Formula, Space group, System, Functional, Remark, Result
rhombohedral Mn5Fe2Co12, R3, -, r2SCAN, -, largest atomic moment 3.35 μB; magnetisation 2.31 T; size of the spin polarisation at Fermi level 12 %; lead of parallel spins over the best other order 75.1 meV per magnetic atom
Ca2MgPd2, Immm, (112) surface, RPBE, "on (112), next to Pd", barrier to splitting gaseous H2 in RPBE 0.38 eV; transition-state energy for splitting H2 in RPBE 0.38 eV
tetragonal ordered InAs0.25P0.75, I-42m, -, DD-RSH-CAM with spin-orbit coupling, -, calculated excess of the least direct gap over the band gap by DD-RSH-CAM 0.00 eV
trigonal RbNaLiCuTe2, P3m1, -, HSE06+D3, -, calculated band gap 2.21 eV